When a surface Hf atom (bonded to 6 O, and to O of the adsorbate; 1.8 Å below the adsorbate-free surface's top heavy atom; one of 2 alike) beside the adsorbed product of the step OH* + MeSO3H → O3SMe* + H2O on hydroxylated monoclinic HfO2(-111), with 2.3 terminal OH and 2.3 bridging OH per nm² (coverage 0.76 per nm²) is calculated with r2SCAN+rVV10 (remark: the product may have lower forms), the smallest bond length d(Hf–O) is 2.06 angstrom, the largest bond length d(Hf–O) is 2.25 angstrom and the Hf–O(ads) bond length is 2.24 angstrom.